Formula, Symmetry, Method, Plasma energy ħω_p [eV], Fermi-surface rms average of vF [×10⁵ m/s], Resistivity–mean free path product (ρλ) [×10⁻¹⁶ Ω m²], Minimum plasma frequency [eV], ħω_p (max) [eV], Resistivity × MFP along the best axis [×10⁻¹⁶ Ω m²]
tetragonal Pd4Cu4Zn, "I4/mmm, No. 139", r2SCAN, 6.39, 8.18, 10.3, 6.12, 6.53, 10.1